First-principles data

DFT (r2SCAN) predicts that Sn substituting for Ge in gamma-magnesium orthogermanate (1 in 8) has a calculated widest band gap in the vicinity of the Fermi level of 3.856 eV and a calculated energy separation between the highest filled and lowest empty states of 3.856 eV. In the lab, Mg2GeO4 (spinel, Fd-3m) shows an optical gap of 5.1 eV (film, spectroscopic ellipsometry).
DFT (PBEsol) gives S substituting for Br in RhTe6Br3 (R-3c) (1 in 12) (remark: doubtful: it includes the strain energy of another functional's geometry) a substitutional energy of 1.68 eV.
hybrid DFT (HSE06) predicts that a neutral As vacancy defect (site 6 of 6) in In$_2$Ga$_5$As$_6$Sb (Imm2, #44) (28-atom cell) (remark: doubtful) has a net μ$_{spin}$ per cell of 0.250 μ_B and a largest local magnetic moment (spin contribution) of 0.102 μ_B.
DFT (r2SCAN) gives the (001) surface plane of CaMnF$_6$ (Fm$\bar{3}$m, #225) (12.1 Å film) an EA of 5.92 eV.
HISS gives S substituting for Te (site 1 of 4) in In$_7$GaTe$_4$Se$_4$ (Pm, #6) (1 in 8) a calculated widest band gap in the vicinity of the Fermi level of 1.171 eV and a calculated energy separation between the highest filled and lowest empty states of 1.171 eV.
HSE06+D3(BJ) predicts that a neutral Se vacancy defect (site 1 of 4) in Sb$_6$S$_2$Se$_4$Te$_3$ (P1, #1) (30-atom cell) has a calculated widest band gap in the vicinity of the Fermi level of 0.738 eV and a calculated energy separation between the highest filled and lowest empty states of 0.738 eV.
SevenNet-l3i5 (machine-learned potential) gives the (10$\bar{1}$0) surface plane of Y$_2$HfN$_3$ (P$\bar{3}$m1, #164) (8.6 Å film) a surface energy of 1.81 J/m².
DFT (PBEsol) gives a neutral Ac vacancy defect in actinium oxide (P$\bar{3}$m1, #164) (30-atom cell) a net μ$_{spin}$ per cell of 3 μ_B and a largest local magnetic moment (spin contribution) of 0.298 μ_B.
HISS+SOC predicts that Ca$_3$InN$_3$ (P6$_3$/m, #176) has a calculated smallest direct gap of 2.372 eV.
hybrid DFT (HSE06) gives a neutral O vacancy defect (next to 1 Ca, 1 In and 1 Os) in Ca$_2$OsInO$_6$ (P2$_1$/c, #14) (40-atom cell, from the pure elements) (remark: not the ground state; doubtful: it includes the strain energy of another functional's geometry) a ΔE$_f$ of 4.49 eV.
hybrid DFT (HSE06) predicts that the (11$\bar{2}$0) surface plane of BaPdZn$_2$ (R3m, #160) (8.8 Å film) has an electron work function of 2.85 eV.
vdW-DF2 predicts that Pb substituting for In (next to 1 P and 3 S) in In$_5$P$_3$S$_3$ (Pm, #6) (1 in 15) (remark: doubtful: the moment doesn't fit the electron count, so bands are partly filled on this k-mesh) has a net μ$_{spin}$ per cell of 0.829 μ_B and a largest local magnetic moment (spin contribution) of 0.129 μ_B.
DFT (PBEsol) gives a neutral interstitial Li atom in aluminium sulfide (R$\bar{3}$, #148) (70-atom cell, Al-rich) a ΔE$_f$ of -0.47 eV.
DFT (r2SCAN) gives the (10$\bar{1}$0) surface plane of Co$_5$Ni (P$\bar{6}$2m, #189) (14.8 Å film) an electron work function of 4.40 eV.
DFT (r2SCAN) gives Fe substituting for Co in TiCoPdGa (F-43m) (1 in 8) a N(E) within ~0.4 eV of E$_F$ of 0.385 states/eV per atom, a spin polarization near the Fermi level of 36.80 %, a net μ$_{spin}$ per cell of 14.16 μ_B and a largest local magnetic moment (spin contribution) of 1.893 μ_B.
DFT (PBEsol) predicts that F substituting for O (site 2 of 3) in Na$_3$NpO$_4$ (Fmmm, #69) (1 in 16) has a lattice constant a of 6.646 Å, a b of 9.596 Å, a lattice parameter c of 13.27 Å, an average distance from the impurity site to the 6 nearest atoms of 2.420 Å and a relative variation of the volume per atom of 0.820 %.
hybrid DFT (HSE06) gives SrCuMnTe3 (P21/m) a net spin moment of 0.69 μ_B/atom.
r2SCAN+SOC gives In substituting for Pd (next to 8 Ag and 4 Pd) in Pd4Ag5 (C2/m) (1 in 16) a N(E) within ~0.4 eV of E$_F$ of 0.332 states/eV per atom.
r2SCAN+D3(BJ)+SOC predicts that a neutral Se vacancy defect (site 1 of 6) in Hf$_3$Zr$_2$Se$_6$Te$_4$ (P3m1, #156) (45-atom cell, from the pure elements) (remark: doubtful: it includes the strain energy of another functional's geometry) has a ΔE$_f$ of 4.13 eV.
MS1 gives La substituting for Sr (14-fold site) in Sr$_3$Mg$_2$ (P4/mbm, #127) (1 in 24) a N(E) within ~0.4 eV of E$_F$ of 1.051 states/eV per atom.
rev-vdW-DF2 gives stibnite antimony sulfide a formation energy from the elements of -0.39 eV/atom. Experiment gives it a formation enthalpy of -36 kcal/mol (298 K).
MS1 predicts that the (110) surface plane of Ti$_3$Rh$_2$Pd (P4/mmm, #123) (4.1 Å film) has an electron work function of 4.10 eV.
DFT (PBEsol) gives Mn substituting for Fe in EuFe4Sb12 (Im-3) (1 in 8) (remark: not the ground state; doubtful: the cells may be in different spin or electronic states, so their differences needn't come from the stated change) a relative variation of the volume per atom of 0.895 %.
hybrid DFT (HSE06) gives a (101)-cut slab of Hf$_3$Zn$_2$In (about 12 Å thick ({301} on the underlying tetragonal axes), with Cu for the outermost Zn) an electron work function of 3.99 eV.
hybrid DFT (HSE06) gives the (11-20) surface of ZrCuAl (P-6m2) (8.4 Å film) a calculated energy band gap of 0.00 eV.
DFT (r2SCAN) predicts that the (100) surface plane of HfPtPdCu (I$\bar{4}$m2, #119) (5.9 Å film) has a calculated energy band gap of 0.00 eV.
SevenNet-l3i5 (machine-learned potential) gives InNiSb (F$\bar{4}$3m, #216) an isotropic shear modulus μ (Hill approximation) of 16.88 GPa, an isotropic Young's modulus in the Voigt–Reuss–Hill (VRH) scheme of 47.28 GPa, an elastic stiffness coefficient c$_{11}$ of 123.9 GPa, an elastic stiffness coefficient c$_{12}$ of 57.38 GPa, an elastic stiffness coefficient c$_{44}$ of 10.32 GPa and a VRH Poisson's ratio of 0.401.
DFT (LDA) gives WRh (Pmma, #51) a N(E) within ~0.2 eV of E$_F$ of 0.717 states/eV per atom and a mean carrier speed at the Fermi energy of 5.294 10⁵ m/s.
DFT (r2SCAN) gives the (10$\bar{1}$0) surface plane of AgAl$_5$ (P$\bar{3}$m1, #164) (7.4 Å film) (remark: doubtful) a N(E) within ~0.2 eV of E$_F$ of 0.341 states/eV per atom.
hybrid DFT (HSE06) gives a neutral Pt vacancy defect in Pt$_2$PdF$_9$ (P321, #150) (36-atom cell, from the pure elements) (remark: doubtful: it includes the strain energy of another functional's geometry) a ΔE$_f$ of -0.11 eV.
hybrid DFT (HSE06) predicts that the (11$\bar{2}$0) surface plane of Ni$_3$Ag$_3$Sn$_2$ (R$\bar{3}$m, #166) (4.3 Å film) has an electron work function of 4.22 eV.
hybrid DFT (HSE06) predicts that the (110) surface plane of YSc$_2$Ni$_3$ (P4/mmm, #123) (4.5 Å film) has a N(E) within ~0.2 eV of E$_F$ of 0.587 states/eV per atom.